{"formula": "reduced-density amorphous InGaZnO4 (ρ = 4.75 g cm⁻³)", "case": "Zn atom (bonded to 4 O at 1.88 to 2.13 Å), melt-quench model no. 4, without defects", "xc": "LAK on r2SCAN geometries", "remark": "such values missed their lab check; a learned potential made the glass; the sign means little, as η is near 1", "quadrupole coupling C_Q of ⁶⁷Zn [MHz]": -26.3}